Simulation summary

GFN1-xTB (tight binding) predicts that the point defect Vac_{C} (q = 0) in Ge₇C (P3m1) (32-atom cell) has a DOS within ~0.4 eV of EF of 0.222 states/eV per atom.

vdW-DF-cx gives the point defect Fe_{Cu} in β-brass (CuZn) (Pm3̄m) (25% Fe) a DOS within ~0.4 eV of EF of 0.334 states/eV per atom, a near-EF spin polarization of 16.48 %, a cell spin magnetic moment of 0.847 Bohr magnetons and a largest single-site spin moment (m_max) of 1.173 Bohr magnetons.

GGA-PBE gives bcc Fe (Im-3m) a DOS within ~0.4 eV of EF of 0.934 states/eV per atom, a near-EF spin polarization of 30.84 %, a G_VRH of 82.62 GPa, a C11 of 275.0 GPa, a largest single-site spin moment (m_max) of 2.196 Bohr magnetons and a Poisson's ratio (Voigt–Reuss–Hill average) of 0.309. Experimentally, it has a shear modulus of 81.6 GPa (bcc), a C11 of 242 GPa (bcc α), an ordered moment of 2.18 μB (for Fe, net of 3d and 4s parts, neutron diffraction) and a Poisson's ratio of 0.28 (α, bcc).

r²SCAN+rVV10 gives the point defect P_{Se} (site 4 of 6) in NbWSe₃Te (Pm) (16.7% P) a DOS within ~0.4 eV of EF of 0.388 states/eV per atom.

GGA-PBEsol predicts that Hf₄Tl₃ (P6/mmm) has a DOS within ~0.4 eV of EF of 0.379 states/eV per atom.

r²SCAN+SOC predicts that the point defect Vac_{N} (q = 0) in Zr₂CN (P4/mmm) (32-atom cell) has a DOS within ~0.4 eV of EF of 0.239 states/eV per atom.

PBE+D3(BJ) gives a neutral Te-on-Se antisite in VSeTe (P-6m2) (24-atom cell) a DOS within ~0.4 eV of EF of 0.641 states/eV per atom, a near-EF spin polarization of -21.80 %, a cell spin magnetic moment of 6.403 Bohr magnetons and a largest single-site spin moment (m_max) of 0.851 Bohr magnetons.

BLYP gives TiWAl6 (C2/m) a DOS within ~0.4 eV of EF of 0.299 states/eV per atom.

r2SCAN meta-GGA predicts that NbWSe₄ (C2/m) (remark: doubtful) has a DOS within ~0.4 eV of EF of 0.428 states/eV per atom.

TPSS predicts that filled skutterudite LaOs4P12 (Im-3) (remark: doubtful) has a DOS within ~0.4 eV of EF of 0.233 states/eV per atom.

r2SCAN meta-GGA predicts that a sheet of Ca2CuO2Br2 (remark: doubtful) has a DOS within ~0.4 eV of EF of 0.113 states/eV per atom.

GGA-PBEsol predicts that the point defect Cd_{As} (q = 0) in Pd₅CdAs (P4/mmm) (28-atom cell) has a DOS within ~0.4 eV of EF of 0.503 states/eV per atom.

r2SCAN meta-GGA gives thiospinel CuTi2S4 (Fd-3m) (remark: doubtful) a DOS within ~0.4 eV of EF of 0.459 states/eV per atom.

GGA-PBEsol gives the point defect Sb_{Ge} in ordered TiSi₀.₅Ge₀.₅ (Pmmm) (12.5% Sb) a DOS within ~0.4 eV of EF of 0.647 states/eV per atom.

GGA-PBE predicts that Ga substituting for Sn (site 3 of 4) in Sn2GeSi (P3m1) (1 in 16) has a DOS within ~0.4 eV of EF of 0.116 states/eV per atom.

rSCAN gives LiRhB₂ (P6̄m2) (remark: doubtful: the average over energy may be far from the value at the Fermi level itself, and can even change the other way) a DOS within ~0.4 eV of EF of 0.358 states/eV per atom.

GGA-PBEsol predicts that a neutral Cu-on-Au antisite in AuCuAl4 (I422) (24-atom cell) has a DOS within ~0.4 eV of EF of 0.335 states/eV per atom.

GGA-PBEsol predicts that CaMg2 (P63/mmc) (remark: doubtful) has a DOS within ~0.4 eV of EF of 0.729 states/eV per atom.

r2SCAN meta-GGA predicts that the point defect Vac_{Ca} (q = 0) in CaCuP (P6₃/mmc) (24-atom cell) has a DOS within ~0.4 eV of EF of 0.202 states/eV per atom.

GGA-PBE gives N substituting for C in Re2C (P63/mmc) (1 in 8) a DOS within ~0.4 eV of EF of 0.261 states/eV per atom.

RPBE predicts that the point defect Cd_{Ag} (q = 0) in ordered Mg₀.₅Cd₀.₅Ag (Fm3̄m) (32-atom cell) has a DOS within ~0.4 eV of EF of 0.264 states/eV per atom.

GGA-PBEsol predicts that the point defect B_{N} (site 1 of 3) in Hf₅ZrN₆ (P6̄m2) (16.7% B) has a DOS within ~0.4 eV of EF of 0.349 states/eV per atom.

r2SCAN meta-GGA gives the point defect Li_{Mg} (q = 0) in Li₂Mg (Cmcm) (36-atom cell) a DOS within ~0.4 eV of EF of 0.454 states/eV per atom.

GGA-PBEsol gives an atomically thin sheet of tantalum disulfide (TaS₂) (remark: doubtful) a DOS within ~0.4 eV of EF of 0.608 states/eV per atom.

BLYP predicts that Pt₆Si₂Ge (P6̄) has a DOS within ~0.4 eV of EF of 0.214 states/eV per atom.

GGA-PBEsol gives Zr₃C (P6₃22) a DOS within ~0.4 eV of EF of 0.985 states/eV per atom.

vdW-DF-C09 gives α-titanium tribromide a DOS within ~0.4 eV of EF of 0.671 states/eV per atom, a near-EF spin polarization of 92.46 % and a largest single-site spin moment (m_max) of 0.963 Bohr magnetons.

GGA-PBE gives Ni substituting for V in NbVN2 (Pmm2) (1 in 8) a DOS within ~0.4 eV of EF of 0.290 states/eV per atom.

PBE+rVV10L gives TaTiN2 (P4/mmm) a DOS within ~0.4 eV of EF of 0.434 states/eV per atom.

DFT-LDA predicts that TiMoS₄ (P6̄m2) has a DOS within ~0.4 eV of EF of 0.236 states/eV per atom.

LDA (VWN) gives Hf5Si3 (P63/mcm) a DOS within ~0.4 eV of EF of 0.500 states/eV per atom.

GGA-PBE predicts that the point defect Ge_{Al} (site 2 of 4) in TiTaAl₄ (Imma) (1 in 16) has a DOS within ~0.4 eV of EF of 0.486 states/eV per atom.